monopotassium arsenate (KH2AsO4) (Fdd2, #43) was studied in r2SCAN+rVV10, where its E_form equals -1.51 eV atom⁻¹. As measured, KH2AsO4 (I-42d) has a formation enthalpy of -271.5 kcal/mol (298 K).
LiCuO2 (P3m1, #156) was studied in r2SCAN+rVV10, where its maximum local moment m_max equals 1.02 Bohr magnetons, its saturation magnetic polarisation J_s equals 0.00 T and its energy gain of the FM state over the most stable alternative spin configuration equals -3 meV per magnetic atom.
Within DFT (PBE), SrIrAs (P213) is found to have a net magnetic moment μ of 0.00 μ_B/atom.
Within r2SCAN meta-GGA, MgTi2Rh4Pd5 (P4/mmm, #123) is found to have a calculated density of 10.14 g/cm^3, a formation energy with respect to competing phases of 9 meV per atom, an E_coh of 5.05 eV atom⁻¹ and a Fermi-level density of states of 0.62 per eV per atom.